r²SCAN+rVV10 gives TlGeI3 (Pnma) a splitting of the top two valence bands of 0.02 eV.

r²SCAN+rVV10 predicts that CaAgBi2 (P4/nmm) has an intensity reflection coefficient at 450 nm of 41 %, an intensity reflection coefficient at 550 nm of 36 %, an intensity reflection coefficient at 633 nm of 65 % and an intensity reflection coefficient at 650 nm of 68 %.